First-principles data

1. CuAuAgIn2 (space group P3m1): MACE-MPA-0 (machine-learned potential) lowest ω_opt(Γ) (< 0 if imaginary) 44.17 cm^-1
2. ordered In0.5Ga0.5P (space group P-4m2), superlattice with 3/3 periodicity: GGA-PBEsol atomic volume 22.7 Å3/atom
3. NbV2C2 (space group R-3m): HSE06 hybrid DFT (remark: without LO-TO splitting) highest Γ-point phonon frequency 658 cm^-1
4. Na5CuO2Te (space group P4/mmm): GGA-PBEsol bulk modulus K 34 GPa
5. AgSc4AlSe8 (space group P-42m): SevenNet-l3i5 (machine-learned potential) lowest ω_opt(Γ) (< 0 if imaginary) 26.11 cm^-1
6. Co5IrNi2Si4 (space group I-42m): r2SCAN meta-GGA calculated VBM–CBM gap 0.00 eV
7. Mg4ZnS3Se2 (space group R3m), -1% isotropic strain within the (0001) plane: vdW-DF-cx calculated VBM–CBM gap 2.30 eV
8. ordered SnS0.4Te0.6 (space group Cm), +2% isotropic strain within the (001) plane: r2SCAN meta-GGA (remark: without LO-TO splitting) highest Γ-point phonon frequency 228 cm^-1